First-principles data

We ran HSE06 on intermetallic VPd₂Cu in I4/mmm and found that its density of electronic states g(E) within roughly 0.4 eV on either side of the Fermi level is 0.252 states/eV per atom and its maximum site-projected spin moment is 2.123 Bohr magnetons.
We ran OFR2 on Lu₃ScB₈ (lutetium scandium boride) in P6/mmm (under biaxial strain of +2% in the (112̄0) plane) and found that its density of electronic states g(E) within roughly 0.4 eV on either side of the Fermi level is 0.289 states/eV per atom, its strain energy per atom is 11.81 meV/atom and its avg. in-plane stress (+ = tension) is 8.532 GPa.
When AlB2-type hafnium diboride is calculated with r2SCAN, the density of electronic states g(E) within roughly 0.4 eV on either side of the Fermi level is 0.091 states/eV per atom, the intraband plasma frequency ω_p (isotropic average) is 4.843 eV, the free-carrier plasma energy in the ab plane is 4.906 eV, the ħω_p,c is 4.715 eV, the direction-averaged resistivity scaling figure of merit (ρ_0λ) is 21.55 10⁻¹⁶ Ω m² and the product of resistivity and electron mean free path in the ab plane is 20.99 10⁻¹⁶ Ω m².
When HfZr2B2 in C2/m is calculated with HSE06, the density of electronic states g(E) within roughly 0.4 eV on either side of the Fermi level is 0.398 states/eV per atom and the frequency of the highest optical mode at Γ in the computed cell is 584.6 1/cm.
When Ta2NbSi in Ama2 is calculated with TM, the density of electronic states g(E) within roughly 0.4 eV on either side of the Fermi level is 0.962 states/eV per atom.
When GaSrB₂S₆ in R3̄ is calculated with TM, the density of electronic states g(E) within roughly 0.4 eV on either side of the Fermi level is 0.651 states/eV per atom.
We ran PBEsol on V₂Se₅ (vanadium selenide) in C2/c and found that its density of electronic states g(E) within roughly 0.4 eV on either side of the Fermi level is 0.729 states/eV per atom, its degree of spin polarisation around E_F is 15.12 % and its maximum site-projected spin moment is 0.820 Bohr magnetons.
We ran r2SCAN on L10 ZnPt in P4/mmm and found that its density of electronic states g(E) within roughly 0.4 eV on either side of the Fermi level is 0.208 states/eV per atom and its frequency of the highest optical mode at Γ in the computed cell is 198.1 1/cm.
We ran vdW-DF-C09 on Hf₅S₃Se₅Te₂ in P3m1 (under biaxial strain of +3% in the (0001) plane) and found that its density of electronic states g(E) within roughly 0.4 eV on either side of the Fermi level is 0.200 states/eV per atom.
When MnFeSi4 in P4/mmm is calculated with r2SCAN, the density of electronic states g(E) within roughly 0.4 eV on either side of the Fermi level is 0.371 states/eV per atom, the degree of spin polarisation around E_F is -14.96 % and the maximum site-projected spin moment is 0.760 Bohr magnetons.
When intermetallic Ti₂ZnAl₃ in P6₃/mmc (using the Sc₂ZnAl₃ cell parameters) is calculated with HSE06, the density of electronic states g(E) within roughly 0.4 eV on either side of the Fermi level is 0.481 states/eV per atom.
We ran PBEsol on intermetallic Ta₃VPd₄ in I4mm and found that its density of electronic states g(E) within roughly 0.4 eV on either side of the Fermi level is 0.767 states/eV per atom, its modulus of rigidity (Hill average) is 51.40 GPa, its polycrystalline Young's modulus (Hill) is 143.1 GPa, its frequency of the highest optical mode at Γ in the computed cell is 231.0 1/cm, its ΔE_mix vs. P4/nmm TaPd and P4/nmm VPd is 18.62 meV/atom and its polycrystalline Poisson's ratio ν (Hill average) is 0.392.
We ran optB88-vdW on MnB₂ (manganese diboride) in Cmmm (remark: not the ground state) and found that its density of electronic states g(E) within roughly 0.4 eV on either side of the Fermi level is 0.449 states/eV per atom, its degree of spin polarisation around E_F is 2.17 % and its maximum site-projected spin moment is 1.901 Bohr magnetons. Experiment gives MnB2 (P6/mmm) an ordered moment of 2.6 μB (for Mn, 77 K).
We ran PBEsol on LiAg₃O₂ (lithium silver oxide) in Pn3̄m and found that its density of electronic states g(E) within roughly 0.4 eV on either side of the Fermi level is 0.536 states/eV per atom and its frequency of the highest optical mode at Γ in the computed cell is 331.3 1/cm.
When A15 AlMo₃ in Pm3̄n is calculated with r2SCAN, the density of electronic states g(E) within roughly 0.4 eV on either side of the Fermi level is 0.419 states/eV per atom, the modulus of rigidity (Hill average) is 128.8 GPa, the polycrystalline Young's modulus (Hill) is 327.2 GPa, the second-order elastic constant C11 is 452.4 GPa, the second-order elastic constant C12 is 130.0 GPa and the second-order elastic constant C44 is 110.8 GPa.
We ran PBEsol on intermetallic Zr₆Ti₄AgPd in I4/mmm and found that its density of electronic states g(E) within roughly 0.4 eV on either side of the Fermi level is 1.126 states/eV per atom, its modulus of rigidity (Hill average) is 38.52 GPa, its polycrystalline Young's modulus (Hill) is 103.8 GPa, its second-order elastic constant C11 is 149.7 GPa, its second-order elastic constant C12 is 82.65 GPa and its second-order elastic constant C13 is 105.0 GPa.
When LiRh₂Ge (lithium rhodium germanide) in Immm is calculated with TM, the density of electronic states g(E) within roughly 0.4 eV on either side of the Fermi level is 0.273 states/eV per atom.
We ran BEEF-vdW on TiTa₃Nb₂N₆ (titanium tantalum niobium nitride) in R32 and found that its density of electronic states g(E) within roughly 0.4 eV on either side of the Fermi level is 0.295 states/eV per atom.
When Hg₅Pb₃S₆Se₂ in P3m1 (using the Cd₃Hg₅S₆Se₂ cell parameters) is calculated with SG4, the density of electronic states g(E) within roughly 0.4 eV on either side of the Fermi level is 0.139 states/eV per atom.
When Nb₈TeSe₃ in I4mm is calculated with HISS, the density of electronic states g(E) within roughly 0.4 eV on either side of the Fermi level is 0.458 states/eV per atom.
We ran r2SCAN+D4 on In₄Ga₂P₃Bi₃ in Pmm2 and found that its density of electronic states g(E) within roughly 0.4 eV on either side of the Fermi level is 0.089 states/eV per atom.
When Nb₃HfSi₂C₆ in P3m1 (using the HfTi₃Si₂C₆ cell parameters) is calculated with PBEsol, the density of electronic states g(E) within roughly 0.4 eV on either side of the Fermi level is 0.378 states/eV per atom.
When BaVNiSb₂ (barium vanadium nickel antimonide) in I4̄m2 is calculated with AM05, the density of electronic states g(E) within roughly 0.4 eV on either side of the Fermi level is 0.704 states/eV per atom, the degree of spin polarisation around E_F is 36.48 % and the maximum site-projected spin moment is 1.414 Bohr magnetons.
We ran optPBE-vdW on Ca₃Sc₂O₇ (calcium scandium oxide) in I4/mmm and found that its density of electronic states g(E) within roughly 0.4 eV on either side of the Fermi level is 0.876 states/eV per atom.
When Ta₃Mo₃Al₂C₄ (tantalum molybdenum aluminum carbide) in P3̄m1 is calculated with HSE06, the density of electronic states g(E) within roughly 0.4 eV on either side of the Fermi level is 0.350 states/eV per atom.
When HfScTa2Ga2 in Imma is calculated with r2SCAN, the density of electronic states g(E) within roughly 0.4 eV on either side of the Fermi level is 0.682 states/eV per atom and the frequency of the highest optical mode at Γ in the computed cell is 236.3 1/cm.
When TiW2MoSi8 in Cmmm is calculated with optB86b-vdW, the density of electronic states g(E) within roughly 0.4 eV on either side of the Fermi level is 0.253 states/eV per atom.
When La₈Se₃O in Cm is calculated with PBEsol, the density of electronic states g(E) within roughly 0.4 eV on either side of the Fermi level is 1.280 states/eV per atom and the ΔE_mix vs. P63mc La₂O and P63mc La₂Se is 32.66 meV/atom.
We ran optB88-vdW on ScRh₃B₂ (scandium rhodium boride) in P6/mmm and found that its density of electronic states g(E) within roughly 0.4 eV on either side of the Fermi level is 0.446 states/eV per atom.
When CaMgAg4Se8 in I-4 is calculated with WC (remark: doubtful: the average over energy may be far from the value at the Fermi level itself, and can even change the other way), the density of electronic states g(E) within roughly 0.4 eV on either side of the Fermi level is 0.325 states/eV per atom.
We ran optB88-vdW on Pt₅S₃Se₅Te₂ in P3m1 (under 8 GPa) and found that its density of electronic states g(E) within roughly 0.4 eV on either side of the Fermi level is 0.288 states/eV per atom.
When Ge₉C₅ in R3m is calculated with r2SCAN, the density of electronic states g(E) within roughly 0.4 eV on either side of the Fermi level is 0.173 states/eV per atom.